We ran GGA-PBEsol on CuCdAlS3 (#8) (remark: doubtful) and found that its static εr is 9.8.
When Na2PdH6 (#225) (under uniaxial strain of +3% in the [001] direction, other dimensions fixed) is calculated with r²SCAN, the static εr is 7.4.